[r2SCAN+D3(BJ)+SOC] Mo2S3Te [P2/m] (remark: doubtful: it includes the strain energy of another functional's geometry): E_form = -0.84 eV atom⁻¹
[HSE06 hybrid DFT] rhombohedral BaPbZr2O6 [R3, No. 146]: E_form = -2.97 eV atom⁻¹
[r2SCAN+rVV10] monoclinic BiSb3Se4Te2 [Cm, No. 8], 2D slab, 1L nanosheet (remark: doubtful: it includes the strain energy of another functional's geometry): E_form = -0.18 eV atom⁻¹
[GGA-PBEsol] hexagonal Ca5Ir3S9O3 [P-62m, No. 189]: E_form = -1.18 eV atom⁻¹
[HSE06 hybrid DFT] A15 V3Pd: E_form = -0.17 eV atom⁻¹
[MACE-MPA-0 (machine-learned potential)] orthorhombic ordered Cd0.25Zn0.75S0.25Te0.75 [Amm2, No. 38]: E_form = -0.54 eV atom⁻¹
[BEEF-vdW] cubic IrRhZnAl [P-43m, No. 215]: E_form = -0.70 eV atom⁻¹
[SOGGA11] SrPt2In2 [P21/m] (remark: doubtful: it includes the strain energy of another functional's geometry): E_form = -0.69 eV atom⁻¹
[MS1] nine-layer rhombohedral BaRuO3 (remark: doubtful: it includes the strain energy of another functional's geometry): E_form = -1.92 eV atom⁻¹
[SOGGA11] tetragonal CoIr3Pt4Si4 [I-42m, No. 121]: E_form = -0.43 eV atom⁻¹
[PET-OMAD-S (machine-learned potential)] tetragonal Pb3Sn2SeTe4 [I4/mmm, No. 139]: E_form = -0.36 eV atom⁻¹
[PET-OMat-S (machine-learned potential)] orthorhombic ZrCuGa [Pnma, No. 62]: E_form = -0.46 eV atom⁻¹
[r2SCAN meta-GGA] Ti2InGa [P4/mmm]: E_form = -0.40 eV atom⁻¹
[GGA-PBEsol] InGaAl8As4Sb6 [Pm]: E_form = -0.18 eV atom⁻¹
[r2SCAN meta-GGA] hexagonal Sr2Mg6Zn3 [P-62m, No. 189]: E_form = -0.07 eV atom⁻¹
[HSE06 hybrid DFT] orthorhombic NaIn2I3 [Immm, No. 71]: E_form = -0.86 eV atom⁻¹
[HSE06 hybrid DFT] orthorhombic AgCuAu2Sn2 [Cmme, No. 67] (remark: doubtful: it includes the strain energy of another functional's geometry): E_form = -0.07 eV atom⁻¹
[HSE06 hybrid DFT] ZB InP: E_form = -0.34 eV atom⁻¹; vs lab value: formation enthalpy -0.46 eV/atom (298 K)
[r2SCAN+rVV10] triclinic In4Hf3O12 [P1, No. 1] (remark: doubtful: it includes the strain energy of another functional's geometry): E_form = -2.86 eV atom⁻¹
[r2SCAN meta-GGA] rhombohedral ordered TiPtGe0.5Si0.5 [R3m, No. 160]: E_form = -1.02 eV atom⁻¹
[GGA-PBEsol] tetragonal Ru4RhAl5 [P4/mmm, No. 123]: E_form = -0.73 eV atom⁻¹
[BEEF-vdW] YSc4Pd5 [P4/mmm] (remark: doubtful: it includes the strain energy of another functional's geometry): E_form = -0.85 eV atom⁻¹
[r2SCAN meta-GGA] Ti4Mo5 [Fmmm]: E_form = -0.08 eV atom⁻¹
[r2SCAN meta-GGA] monoclinic RuSbAs [P21/c, No. 14]: E_form = -0.35 eV atom⁻¹